First-principles data

AgSeF₆ (Fm3̄m) was studied in HSE06, where its formation energy equals -1.45 eV atom⁻¹.

VCrSe₂ (P4̄m2) was studied in rVV10, where its theoretical energy band gap equals 0.00 eV.

RuIrNi₂Si₈ (P4/mmm) was studied in PBEsol, where its D(E) averaged from about 0.4 eV below to about 0.4 eV above E_F equals 0.281 states/eV per atom, its Voigt–Reuss–Hill shear modulus equals 51.43 GPa, its aggregate Young's modulus Y (VRH) equals 140.5 GPa, its C11 equals 203.0 GPa, its C12 equals 154.2 GPa and its C13 equals 156.5 GPa.

Within r2SCAN, Ca3STe2 (I4/mmm) (on the lattice of Sr3STe2) is found to have a mean nearest-neighbour (NN) spacing of 3.042 Å and a mean Ca-site bond distance (CN = 6) of 3.261 Å.

Within PET-OMat-S (machine-learned potential), AuCuGa₄ (P4/mmm) is found to have an atomic volume of 18.1 Å3/atom.

Measurements on unstrained NbSe2 (2H, P63/mmc) find a band gap of 0 eV (a metal, no gap). 2H-NbSe₂ (under biaxial strain of +4.5% in the (0001) plane) was studied in HISS, where its theoretical energy band gap equals 0.00 eV.

Within LDA, CaInBr3 (Cmcm) is found to have a formation energy of -1.75 eV atom⁻¹.

Within HISS+SOC, RbCaSbI₆ (P312) is found to have a theoretical direct band gap of 3.080 eV.

Within PBEsol+DMFT, Sc₃RuPt₂ (P4/mmm) is found to have a largest lasting magnetic moment of any d shell in the paramagnetic regime of 0.000 Bohr magnetons, an instantaneous d-shell moment (maximum over sites) of 1.434 Bohr magnetons and a quasiparticle mass enhancement factor m*/m_b of 1.016.

Zr₂Pt₂S₂Te₅Se (Cm) was studied in BEEF-vdW, where its D(E) averaged from about 0.4 eV below to about 0.4 eV above E_F equals 0.291 states/eV per atom.

Within r2SCAN, Y₂Sc₃In₂N₇ (R3m) (under biaxial strain of -4.5% in the (0001) plane) is found to have an atomic volume of 11.8 Å3/atom.

In experiments on unstrained AgInO2 (α, delafossite, R-3m), the band gap is 1.9 eV. delafossite AgInO2 (R-3m) (-1.2% uniaxial strain along [1-100]) was studied in HSE06, where its theoretical energy band gap equals 1.61 eV.